Compound; Case; Method; Remark; Result
amorphous form of In2O3; "O atom (bonded to 4 In; 2.93 Å from the defect) at interstitial H (charge +1; as a hydroxyl; nearest metals In at 2.6 Å, In at 2.6 Å, In at 2.6 Å, In at 3.1 Å and In at 3.5 Å)"; HSE06 on r2SCAN geometries; "such values missed their lab check; a learned potential made the glass; the sign means little, as η is near 1"; quadrupole coupling C_Q of ¹⁷O 1.76 MHz
amorphous In-Ga-Zn oxide (In:Ga:Zn = 10:1:1); "O atom (bonded to 3 In; to 4 In without the defect; 2.74 Å from the defect) at an O vacancy (charge +2; the missing O was bonded to 3 In and 1 Zn; nearest metals In at 2.5 Å, In at 2.5 Å, In at 2.6 Å, Zn at 2.7 Å and In at 3.3 Å)"; HSE06 on r2SCAN geometries; "such values missed their lab check; a learned potential made the glass"; quadrupole coupling C_Q of ¹⁷O 3.04 MHz
amorphous InGaZnO4 of low density (4.75 g/cm³); "O atom (bonded to 2 Ga and 1 Zn; 2.87 Å from the defect) at an O vacancy holding one H (charge -1; as H on metal; the missing O was bonded to 2 In and 1 Ga; nearest metals Ga at 1.6 Å, In at 2.3 Å, Ga at 3.3 Å, In at 3.6 Å and In at 3.7 Å)"; LAK on r2SCAN geometries; "such values missed their lab check; a learned potential made the glass; metals trap two of the electrons, and in HSE06 such forms are almost never as stable as charge +1"; quadrupole coupling C_Q of ¹⁷O 4.80 MHz
In-Ga-Zn oxide (amorphous, 4:2:3 metal atomic ratio); O atom (bonded to 2 In and 1 Zn at 1.90 to 2.19 Å), pristine, quenched model 3; LAK on r2SCAN geometries; "such values missed their lab check; a learned potential made the glass"; quadrupole coupling C_Q of ¹⁷O 3.63 MHz
amorphous In-Ga-Zn oxide (In:Ga:Zn = 1:1:2); "O atom (of a hydroxyl; neighbours Ga at 1.85 Å (which has 4 O), In at 2.16 Å (5 O); H at 0.990 Å; 0.99 Å from the defect) at interstitial H (charge +1; as a hydroxyl; nearest metals Ga at 2.4 Å, Ga at 2.6 Å, In at 2.8 Å, Zn at 3.1 Å and In at 3.3 Å)"; DFT-r2SCAN; "such values missed their lab check; a learned potential made the glass"; "quadrupole coupling C_Q of ¹⁷O 7.65 MHz; field-gradient asymmetry η 0.56"
a-InGaO (In:Ga = 1:5); "O atom (bonded to 1 In and 2 Ga; 2.35 Å from the defect) at an O vacancy (charge +2; the missing O was bonded to 3 Ga; nearest metals Ga at 1.7 Å, Ga at 2.1 Å, Ga at 2.2 Å, Ga at 2.4 Å and Ga at 3.2 Å)"; DFT-r2SCAN; "such values missed their lab check; a learned potential made the glass"; "quadrupole coupling C_Q of ¹⁷O 3.95 MHz; field-gradient asymmetry η 0.60"
In-Ga-Zn oxide (amorphous, 1:1:4 metal atomic ratio); "O atom (bonded to 1 In and 3 Zn; 3.65 Å from the defect) at an O vacancy holding one H (charge -1; as H on metal; the missing O was bonded to 4 Zn; nearest metals Zn at 1.1 Å, Zn at 1.6 Å, Zn at 2.2 Å, Zn at 3.2 Å and Zn at 3.3 Å)"; HSE06 on r2SCAN geometries; "such values missed their lab check; a learned potential made the glass; metals trap two of the electrons, and in HSE06 such forms are almost never as stable as charge +1; includes a lasting rearrangement of the glass"; quadrupole coupling C_Q of ¹⁷O 1.81 MHz
amorphous Ga-Zn oxide (Ga:Zn = 5:1); "O atom (bonded to 3 Ga; 3.02 Å from the defect) at an O vacancy (charge 0; the missing O was bonded to 3 Ga; nearest metals Ga at 1.5 Å, Ga at 1.6 Å, Ga at 2.2 Å, Ga at 3.4 Å and Ga at 3.7 Å)"; LAK on r2SCAN geometries; "such values missed their lab check; a learned potential made the glass"; quadrupole coupling C_Q of ¹⁷O 4.59 MHz
In-Ga-Zn oxide (amorphous, 1:2:1 metal atomic ratio); "O atom (bonded to 3 Ga; 3.77 Å from the defect) at an O vacancy holding two H (charge +2; as one H on metal and a hydroxyl; the missing O was bonded to 2 In, 1 Ga and 1 Zn; nearest metals Zn at 2.0 Å, Ga at 2.1 Å, In at 2.5 Å, In at 2.9 Å and Ga at 3.2 Å)"; HSE06 on r2SCAN geometries; "such values missed their lab check; a learned potential made the glass"; quadrupole coupling C_Q of ¹⁷O 5.25 MHz
amorphous In-Ga oxide (In:Ga = 3:1); O atom (bonded to 4 In at 2.12 to 2.27 Å), defect-free, quenched sample 4; r2SCAN with semicore states; "such values missed their lab check; a learned potential made the glass"; quadrupole coupling C_Q of ¹⁷O 2.20 MHz
a-InZnO (In:Zn = 1:2); "O atom (bonded to 2 In and 2 Zn; 1.49 Å from the defect) at interstitial H (charge +1; as a hydroxyl; nearest metals Zn at 2.4 Å, Zn at 2.6 Å, Zn at 2.6 Å, Zn at 2.6 Å and Zn at 2.7 Å)"; HSE06 on r2SCAN geometries; "such values missed their lab check; a learned potential made the glass; the structure isn't a minimum in HSE06"; quadrupole coupling C_Q of ¹⁷O 4.49 MHz
In-Ga-Zn oxide (amorphous, 1:3:2 metal atomic ratio); O atom (bonded to 2 Ga and 1 Zn at 1.83 to 2.00 Å), pristine, quenched model 4; DFT-r2SCAN; "such values missed their lab check; a learned potential made the glass"; "quadrupole coupling C_Q of ¹⁷O 5.66 MHz; field-gradient asymmetry η 0.32"
a-InGaO (In:Ga = 1:1); "O atom (bonded to 1 In and 2 Ga; 2.81 Å from the defect) at an O vacancy holding one H (charge -1; as H on metal; the missing O was bonded to 1 In and 2 Ga; nearest metals Ga at 1.9 Å, Ga at 2.1 Å, In at 2.2 Å, In at 3.5 Å and Ga at 3.7 Å)"; HSE06 on r2SCAN geometries; "such values missed their lab check; a learned potential made the glass; metals trap two of the electrons, and in HSE06 such forms are almost never as stable as charge +1"; quadrupole coupling C_Q of ¹⁷O 5.28 MHz
In-Ga-Zn oxide (amorphous, 2:2:1 metal atomic ratio); "O atom (of a hydroxyl; neighbours Zn at 1.99 Å (which has 4 O), Ga at 2.05 Å (5 O), In at 2.24 Å (4 O); H at 0.977 Å; 0.98 Å from the defect) at interstitial H (charge -1; as a hydroxyl; nearest metals Ga at 2.3 Å, In at 2.4 Å, In at 2.4 Å, Zn at 2.5 Å and Ga at 2.5 Å)"; HSE06 on r2SCAN geometries; "such values missed their lab check; a learned potential made the glass; it may ionize in a larger cell; metals trap two of the electrons, and in HSE06 such forms are almost never as stable as charge +1"; "quadrupole coupling C_Q of ¹⁷O -5.38 MHz; field-gradient asymmetry η 0.72"
In-Ga-Zn oxide (amorphous, 4:1:1 metal atomic ratio); "O atom (bonded to 4 In; 2.58 Å from the defect) at interstitial H (charge -1; as H on metal; nearest metals In at 1.9 Å, In at 2.0 Å, Ga at 2.8 Å, In at 3.0 Å and In at 3.1 Å)"; HSE06 on r2SCAN geometries; "such values missed their lab check; a learned potential made the glass; usually not the lowest form at this charge"; quadrupole coupling C_Q of ¹⁷O 1.66 MHz
amorphous In-Ga-Zn oxide (In:Ga:Zn = 2:1:1); O atom (bonded to 2 Ga and 1 Zn at 1.86 to 1.95 Å), defect-free, quenched sample 4; r2SCAN with semicore states; "such values missed their lab check; a learned potential made the glass"; quadrupole coupling C_Q of ¹⁷O 4.51 MHz
In-Ga-Zn oxide (amorphous, 3:1:2 metal atomic ratio); "O atom (bonded to 2 In and 1 Ga; 3.04 Å from the defect) at an O vacancy holding two H (charge +2; as one H on metal and a hydroxyl; the missing O was bonded to 4 In; nearest metals In at 2.0 Å, In at 2.2 Å, In at 2.3 Å, In at 2.5 Å and Ga at 3.5 Å)"; HSE06 on r2SCAN geometries; "such values missed their lab check; a learned potential made the glass; includes a lasting rearrangement of the glass"; quadrupole coupling C_Q of ¹⁷O 4.69 MHz
a-InGaO (In:Ga = 2:1); "O atom (bonded to 2 In and 2 Ga; 3.40 Å from the defect) at an O vacancy (charge 0; the missing O was bonded to 3 In and 1 Ga; nearest metals In at 1.7 Å, In at 2.0 Å, Ga at 2.2 Å, In at 2.7 Å and Ga at 3.3 Å)"; HSE06 on r2SCAN geometries; "such values missed their lab check; a learned potential made the glass; includes a lasting rearrangement of the glass"; quadrupole coupling C_Q of ¹⁷O -2.27 MHz
a-InGaO (In:Ga = 1:2); "O atom (bonded to 2 In and 2 Ga; 2.73 Å from the defect) at an O vacancy holding two H (charge 0; as two H on metals; the missing O was bonded to 4 Ga; nearest metals Ga at 1.6 Å, Ga at 2.1 Å, Ga at 2.3 Å, Ga at 2.3 Å and Ga at 3.2 Å)"; HSE06 on r2SCAN geometries; "such values missed their lab check; a learned potential made the glass"; quadrupole coupling C_Q of ¹⁷O -1.73 MHz
amorphous Ga-Zn oxide (Ga:Zn = 1:1); O atom (bonded to 1 Ga and 3 Zn at 1.81 to 2.08 Å), defect-free, quenched sample 2; LAK on r2SCAN geometries; "such values missed their lab check; a learned potential made the glass"; quadrupole coupling C_Q of ¹⁷O 2.90 MHz
In-Ga-Zn oxide (amorphous, 5:1:6 metal atomic ratio); "O atom (bonded to 2 In, 1 Ga and 1 Zn; 3.12 Å from the defect) at interstitial H (charge -1; as a hydroxyl; nearest metals Zn at 2.4 Å, Zn at 2.5 Å, In at 2.5 Å, Zn at 2.5 Å and In at 2.9 Å)"; HSE06 on r2SCAN geometries; "such values missed their lab check; a learned potential made the glass; metals trap two of the electrons, and in HSE06 such forms are almost never as stable as charge +1; includes a lasting rearrangement of the glass; the sign means little, as η is near 1"; quadrupole coupling C_Q of ¹⁷O -2.01 MHz